otherwise H-covered Si(110), gain peak (mostly the Ge-H stretch of GeH bonded to Ge and two Si) in the infrared difference spectrum (after less before, reacting groups only, field normal to the surface, 20 cm-1 line width) of the step BH3(g) → BH2* + H* (at two bonded surface atoms (bare Ge and bare Ge)), 1.3 nm² cell by r2SCAN+rVV10 (remark: not checked against measurements; the product may have lower forms) => IR intensity gain per cell, expressed as a single line of equal peak height 10 km/mol